formula	case	method	remark	result
(111) face of bare platinum	ordered monolayer of the alkyne C14H26 (R-C≡CH → RCC* + ½ H2, R = dodecyl), grafting density 5 molecules/nm², 1 per simulation cell	optB88-vdW on rev-vdW-DF2 geometries	this kind of calculation missed its lab check; such changes were mostly too negative; noisy by about 0.05 eV	Φ<sub>coated</sub> − Φ<sub>uncoated</sub> -2.26 eV
adsorbate-free rutile-type TiO<sub>2</sub>(110)	ordered monolayer of the carboxylic acid C12H24O2 (R-COOH → RCOO* + H*, R = undecyl, H* on a surface anion), grafting density 5.23 molecules/nm², 2 per simulation cell	BEEF-vdW on rev-vdW-DF2 geometries	this kind of calculation missed its lab check; sensitive to the slab's thickness; such changes were mostly too negative; not every molecule is bonded to the surface; protons moved, so the layer isn't quite the equation's product	surface-dipole contribution to the work function change on coating (vacuum-level step, no band bending) -1.96 eV